Simulation summary

With r2SCAN+rVV10 with HSE06 band edges, we obtain for P42/mnm ZnF2(110) on P-4m2 InGaSb2(100) [zincblende (110)], fit 2 a hole barrier from the film into the substrate of -5.33 eV and an electron barrier from the substrate into the film of 0.715 eV.
Calculations on Si (100) covered by PrN (100), lattice match 3 with r2SCAN+rVV10 yield a closest atomic contact across the interface of 1.78 Å and an interface dipole barrier of -1.89 eV.
With r2SCAN+rVV10 with HSE06 band edges, we obtain for monolayer GaSe stacked on monolayer SnSe$_{2}$ (remark: this method failed a lab check: barrier for holes) a hole barrier from the bottom layer into the top layer of -0.140 eV.
Calculations on orthorhombic BiVO$_{4}$ (010) covered by Cs$_{2}$TeCl$_{6}$ (100) with r2SCAN+rVV10 yield an ideal work of separation of 0.241 J/m², a closest atomic contact across the interface of 3.05 Å and an interface dipole barrier of -1.16 eV.
Experimentally, Cr2B (Fddd) has a density of 6.58 g/cm³ (orthorhombic). Calculations on orthorhombic Cr$_{2}$B with r2SCAN yield a ρ$_{calc}$ of 6.74 g/cm³, an E$_{hull}$ (compound itself excluded from the hull) of 58 meV per atom, an E$_{coh}$ per atom of 4.61 eV per atom and a N(E$_{F}$) of 0.45 per eV per atom.
With r2SCAN+rVV10 with HSE06 band edges, we obtain for monolayer Bi$_{2}$Se$_{3}$ stacked on monolayer MgPSe$_{3}$ an electron barrier from the bottom layer into the top layer of -1.82 eV.
With r2SCAN+rVV10 with HSE06 band edges, we obtain for Rh(111) on LaInO3(100) (orthorhombic perovskite structure) an electron barrier height of 1.85 eV.
With r2SCAN+rVV10, we obtain for P-3m1 SrMg2Bi2(10-11) on P3121 BiPO4(10-10) a closest atomic contact across the interface of 1.91 Å.